Calculations on a Cl_C center (site 3 of 4) in HfTa₅C₆ [P4/mmm, #123] (sublattice concentration 1/24) with r²SCAN+SOC yield a density of states within about 0.4 eV of the Fermi level of 0.282 states/eV per atom.
Calculations on Ti₂IrGe₂ (100) [P4/mnc, #128] (t_film = 12.8 Å) with SOGGA yield a work function of 3.94 eV.
Calculations on a sheet of HfNAt [Pmmn] (2 layers) with rev-vdW-DF2 yield an electron affinity of 4.03 eV.
With PBEsol, we obtain for HfZrPd₄In₂ (11-20) [P-6m2, #187] (t_film = 6.7 Å) a surface energy of 1.61 J/m².
Calculations on KTl [P6₃/mmc, #194] with HSEsol yield a calculated band gap of 0.00 eV.
Calculations on Fe3C-type Pt₃Si (001) (t_film = 8.3 Å) with r²SCAN yield a density of states within about 0.2 eV of the Fermi level of 0.575 states/eV per atom.
With MACE-MPA-0 (machine-learned potential), we obtain for an I_Se center (site 1 of 3) in CdHg₃Se₄ [Pmn2₁, #31] (sublattice concentration 1/16) a substitution energy of -0.05 eV.
With r²SCAN+SOC, we obtain for an Al_Sb (q = 0) center (next to 1 Al and 3 In) in InAl₅P₄Sb₂ [P3m1, #156] (periodic cell with 48 atoms) (remark: doubtful: the average over energy may be far from the value at the Fermi level itself, and can even change the other way) a density of states within about 0.4 eV of the Fermi level of 0.058 states/eV per atom.
With r²SCAN, we obtain for the (001) surface of Sc3Au2Ga4 [C2/m] (7.3 Å film) a surface energy of 1.15 J/m².
With r²SCAN+SOC, we obtain for Hf₂Te₃ (11-20) [R-3, #148] (t_film = 10.3 Å) a calculated band gap of 0.00 eV.
With r²SCAN, we obtain for CuAgAu₂Ga₄O₈ [C2/m, #12] a formation energy of -1.41 eV per atom.
Calculations on TaMoS₂Se₂ [Pmc2₁, #26] with HSE06+D3(BJ) yield a density of states within about 0.4 eV of the Fermi level of 0.320 states/eV per atom.
With r²SCAN, we obtain for a V_Zn (q = 0) center (site 1 of 2) in K₂Zn₃O₄ [C2/c, #15] (36-atom cell, chemical potentials of the pure elements) a formation energy of 4.66 eV.
With HSE06, we obtain for an In_Sn center in SnGe₂Si₉ [Cm, #8] (sublattice concentration 1/4) a calculated widest gap near the Fermi level of 0.397 eV and a calculated gap between filled and empty levels of 0.000 eV.
Calculations on Pd substituting for Cu in delafossite CuGaO2 [R-3m] (25% Pd) with HSE06 yield a calculated gap between filled and empty levels of 0.812 eV, a net spin moment of the cell of 1 μB and a largest spin moment on one atom of 0.457 μB.
Calculations on a sheet of ZnRe2O8 [P-3m1] (2 layers) with r²SCAN+D3(BJ) yield an electron affinity of 4.84 eV.
With PBEsol, we obtain for a Cd_Ir center in K₂NaIrH₆ [Fm-3m, #225] (sublattice concentration 1/4) a substitution energy of 4.17 eV.
Calculations on LuVO₄ (001) [P2/c, #13] (t_film = 7.6 Å) with PBEsol yield an ionization energy of 7.34 eV.
With r²SCAN, we obtain for YAlSi [P-62m, #189] a lattice constant a of 7.006 Å, a lattice constant c of 4.126 Å, a density of 4.090 g/cm³, a mean distance to the nearest neighbour of 2.692 Å and a shortest distance between two atoms of 2.660 Å.
With HSE06, we obtain for Ca₂PdH₄ (100) [I4/mmm, #139] (t_film = 8.8 Å) a calculated band gap of 0.00 eV.
Calculations on a Hᵢ (q = 0) center in Sc₆RuBi₂ [P-62m, #189] (periodic cell with 27 atoms) with optB88-vdW yield a density of states within about 0.4 eV of the Fermi level of 0.942 states/eV per atom.
Calculations on BaCu6As2 [P4/mmm] with PBEsol yield a density of states within about 0.4 eV of the Fermi level of 0.313 states/eV per atom.
With r²SCAN, we obtain for Br substituting for O (2-fold site) in Ba5V5O14 [P-3m1] (1 in 14) (remark: doubtful: the run may have ended in a false, metastable or unconverged electronic or spin state) a density of states within about 0.4 eV of the Fermi level of 0.264 states/eV per atom and a spin polarisation near the Fermi level of 94.84 %.
Calculations on Mg₂LaPt [Cmcm, #63] with HSE06 (remark: doubtful: it includes the strain energy of another functional's geometry) yield a formation energy of -0.79 eV per atom.
Calculations on a Sb_S center (site 1 of 3) in Cd₂Zn₄S₃Se₃ [P3m1, #156] (sublattice concentration 1/12) with HSE06 yield a calculated gap between filled and empty levels of 0.000 eV.
Calculations on a neutral Cl interstitial in MnNiCl6 [P-31m] (24-atom cell) with PBEsol+DMFT yield a largest lasting moment of a d shell in the paramagnet of 4.029 μB and a largest instantaneous moment of a d shell of 4.120 μB.
Calculations on a V_Au (q = 0) center in Fr₄AuBr₃ [Cmmm, #65] (periodic cell with 32 atoms) with r²SCAN yield a calculated widest gap near the Fermi level of 2.926 eV and a calculated gap between filled and empty levels of 0.439 eV.
Calculations on a V_C (q = 0) center (next to 6 Ta) in Ta₂W₃C₅ [P-6m2, #187] (40-atom cell, chemical potentials of the pure elements) with HSE06 (remark: doubtful: it includes the strain energy of another functional's geometry) yield a formation energy of 0.82 eV.
Calculations on a V_Ba (q = 0) center in BaMnCO₃F₂ [P6₃/m, #176] (periodic cell with 48 atoms) with PBE0 (remark: doubtful: the cell's symmetry or starting geometry may have kept it from a lower structure) yield a calculated widest gap near the Fermi level of 4.338 eV, a calculated gap between filled and empty levels of 0.000 eV and a largest spin moment on one atom of 4.064 μB.
Calculations on a Ga_Co center (site 2 of 2) in C14 TaCo₂ [P6₃/mmc, #194] (x_Ga = 4.17%) with PBEsol yield a density of states within about 0.4 eV of the Fermi level of 1.347 states/eV per atom, a net spin moment of the cell of 0.000 μB and a largest spin moment on one atom of 0.000 μB.
Calculations on LaYBi (100) [P4/nmm, #129] (t_film = 9.2 Å) with HISS (remark: doubtful: it includes the strain energy of another functional's geometry) yield a surface energy of 0.95 J/m².
With PBEsol, we obtain for Zn substituting for As (site 2 of 3) in La2AgCu3As4 [C222] (1 in 12) a density of states within about 0.4 eV of the Fermi level of 0.222 states/eV per atom.